Computed values

## indium monophosphide, Zr_In, charge +1, atom: P with 1 Zr at 2.53 Å and 3 In at 2.60 Å, 2.5 Å from the defect
PBEsol ΔSCF on r²SCAN geometries results
remark: such values missed their lab check, which had only other elements; one k-point can split like atoms by about 0.3 eV
P 2p core-level binding energy shift from the defect-free crystal: 0.16 eV